formula  symmetry  system  theory  remark  result  measured
ZrNbF₆  Fm3̄m  (111) in-plane biaxial strain of -0.5%  PW91  -  electronic density of states near the Fermi level (within about 0.2 eV) 1.062 states/eV per atom; strain energy per atom 0.029 meV/atom; mean in-plane normal stress in the tension-positive convention -0.096 GPa  -
FeNi  R-3m  -  PW91  -  electronic density of states near the Fermi level (within about 0.2 eV) 0.906 states/eV per atom; average band velocity magnitude at EF 3.464 10⁵ m/s; degree of spin polarisation around EF -65.44 %; maximum atom-resolved spin moment 2.613 μ_B; E − E(CsCl-type) -57.10 meV/atom  Fe0.5Ni0.5 (alloy, Fm-3m): ordered moment = 2.6 μB (for Fe, neutron diffraction and magnetometry)
Cu₂Ag₅In₃  Pm  (001) in-plane biaxial strain of -1.5%  LDA  -  electronic density of states near the Fermi level (within about 0.2 eV) 0.331 states/eV per atom  -
PbTi₂ZrS₆  P4/mmm  -  LDA  doubtful  electronic density of states near the Fermi level (within about 0.2 eV) 0.660 states/eV per atom  -
HfMoN₂  P6̄m2  -  r2SCAN  -  electronic density of states near the Fermi level (within about 0.2 eV) 0.549 states/eV per atom; average band velocity magnitude at EF 2.645 10⁵ m/s  -
TiWC  P3m1  (101̄0)-plane biaxial strain: +2%, cell clamped out of plane  TPSS  -  electronic density of states near the Fermi level (within about 0.2 eV) 0.296 states/eV per atom; average band velocity magnitude at EF 2.178 10⁵ m/s  -
TaMoNi₆  P6̄m2  at 2.5 GPa  PBE  -  electronic density of states near the Fermi level (within about 0.2 eV) 0.677 states/eV per atom  -
GaBNAs  P3m1  -  LDA  -  electronic density of states near the Fermi level (within about 0.2 eV) 0.224 states/eV per atom; average band velocity magnitude at EF 10.10 10⁵ m/s  -
Cr₃Re  P4/mmm  -  PBEsol  -  electronic density of states near the Fermi level (within about 0.2 eV) 1.051 states/eV per atom; average band velocity magnitude at EF 3.510 10⁵ m/s  -
Ta₂Nb₃C₅  R3̄m  (0001) in-plane biaxial strain of -1%  LDA  -  electronic density of states near the Fermi level (within about 0.2 eV) 0.361 states/eV per atom  -
B2 RuAl  -  +1.6% [001] uniaxial strain, lateral dimensions fixed  PBEsol  -  electronic density of states near the Fermi level (within about 0.2 eV) 0.794 states/eV per atom; average band velocity magnitude at EF 5.551 10⁵ m/s; strain energy per atom 3.381 meV/atom; σ (uniaxial, tension positive) 5.227 GPa  -
Ag₅CuSn₂  Pmm2  (100) in-plane biaxial strain of -1%  revTPSS  -  electronic density of states near the Fermi level (within about 0.2 eV) 0.249 states/eV per atom  -